{"compound": "monoclinic Al₂SnGeSe₃S", "space_group": "Cm", "method": "LDA", "remark": "doubtful: the cell and its end members may not have kept one structure", "energy of mixing from Al2Sn2Se3S and Al2Ge2Se3S in the Fmm2 structure [meV/atom]": -3.330}